Calculated properties

| Crystal | Case | Functional | Remark | Quadrupole coupling C_Q of ⁷¹Ga [MHz] | Field-gradient asymmetry η |
|---|---|---|---|---|---|
| InGaZnO4 in a low-density amorphous state at 4.75 g/cm³ | Ga atom (bonded to 4 O; 2.82 Å from the defect) at an O vacancy (charge +2; the missing O was bonded to 2 In and 1 Ga; nearest metals Ga at 2.0 Å, In at 2.4 Å, Zn at 2.8 Å, Ga at 2.8 Å and In at 2.8 Å) | DFT (r2SCAN) | such values missed their lab check; a learned potential made the glass; includes a lasting rearrangement of the glass | 8.2 | 0.71 |